Calculated properties

Formula  Symmetry  Case  Method  Result  observed
RbCN  Imm2  compare: mixture  PBEsol  PBEsol equilibrium volume 25.68 Å^3/atom; PBEsol formation enthalpy ΔH_f at 0 K -0.204 eV/atom  RbCN (Fm-3m): formation enthalpy = -117 kJ/mol (298.15 K)
ZrBrCl  R3m  -  r²SCAN+rVV10  total magnetic moment per atom 0.0 μB per atom  -
Rb2LiInF6  Fm-3m  -  PBE0  average volume per atom 15 Å^3/atom  -
selenium oxydibromide  P21  -  r²SCAN+D4  calculated E_g 2.2 eV  -
LiNi2RhO4  Cmmm  -  r²SCAN+U  total magnetic moment per atom 0.0 μB per atom  -
bismuth oxyselenide  P-3m1  -  HSE06+D3  calculated E_g 2.0 eV  -
Y4Ge2BrCl3  Pmm2  -  HSEsol  formation enthalpy -1.8 eV/atom  -
InAlSnCl6  Pna21  -  HSEsol  formation enthalpy -1.3 eV/atom  -